{"compound": "MgSc2Al9", "space_group": "No. 123", "system": "neutral Al_Sc center, 48-atom cell", "method": "r2SCAN+D3(BJ)-ATM", "DOS within ~0.4 eV of E_F [states/eV per atom]": 0.349}